Computed values

Ca3Zn2 (Immm)
functional: r²SCAN
small-sphere absorption in water over the 400–700 nm range: 44 μm²/μm³
small-sphere absorption in water over the 700–1350 nm range: 5.1 μm²/μm³

CaSc2Zn3 (P4/mmm)
functional: r²SCAN
small-sphere absorption in water over the 400–700 nm range: 20 μm²/μm³
small-sphere absorption in water over the 700–1350 nm range: 8.2 μm²/μm³